Calculated properties

Q: What does DFT (PBE) give for InCuNiSn intermetallic (F$\bar{4}$3m)?
A: The DOS near E$_{F}$ (about ±0.2 eV) is 0.500 states/eV per atom and the mean carrier speed at the Fermi energy is 7.152 10⁵ m/s.